At the r²SCAN level, a (111) slab of Ge (slab thickness 6.6 Å, H-passivated) (remark: doubtful: it includes the strain energy of another functional's geometry) shows a surface energy referenced to the bulk and molecular H2 of 0.306 J/m².
According to AM05, a (110) slab of zinc-blende SiGe (slab thickness 9.8 Å, H-passivated) (remark: doubtful: it includes the strain energy of another functional's geometry) has a surface energy referenced to the bulk and molecular H2 of 0.223 J/m².
At the PET-OMat-S (machine-learned potential) level, a (10-10) slab of 2H-SiC (slab thickness 8.0 Å, H-passivated) shows a surface energy referenced to the bulk and molecular H2 of -0.154 J/m².